{"formula": "Al4C3", "sg": "C2/m", "case": "Pb substituting for Al (site 1 of 2), under +1.2% of biaxial strain in the (11-20) plane, 1 in 16", "xc": "PBE+D3", "calculated largest energy gap near the Fermi level [eV]": 1.016, "calculated E_gap (HOMO-LUMO) [eV]": 0.000, "measured": "undoped Al4C3 (R-3m): band gap = 3.0 eV (approximate value)"}
{"formula": "rock-salt PbTe", "sg": "Fm-3m", "case": "Sb substituting for Te, 1 in 16", "xc": "rev-vdW-DF2", "calculated largest energy gap near the Fermi level [eV]": 0.570, "calculated E_gap (HOMO-LUMO) [eV]": 0.000, "measured": "undoped PbTe (Fm-3m): band gap = 0.3 eV (approximate)"}